* GaAgPdPt (P4mm, No. 99), neutral silver-on-platinum antisite defect (AgPt), 32-atom cell: DFT (r2SCAN) average DOS within approximately ±0.4 eV of the Fermi level 0.261 states/eV per atom
* CoFe₃Nb₂ (P6₃/mmc, No. 194), substitutional copper on the iron site (CuFe), 1 in 18: r2SCAN+rVV10 average DOS within approximately ±0.4 eV of the Fermi level 1.043 states/eV per atom, electron spin polarization in an energy window around EF 9.35 %, total spin magnetic moment of the cell 49.33 Bohr magnetons, largest local spin magnetic moment μ_spin 2.643 Bohr magnetons
* Bi₂Ni₃Se₂ (I2₁3, No. 199), neutral nickel-on-selenium antisite defect (NiSe), 28-atom cell: hybrid DFT (HSE06) average DOS within approximately ±0.4 eV of the Fermi level 0.300 states/eV per atom
* In₂Cu₉Ti (C2/m, No. 12), neutral titanium-on-indium antisite defect (TiIn), 36-atom cell: DFT (r2SCAN) average DOS within approximately ±0.4 eV of the Fermi level 0.554 states/eV per atom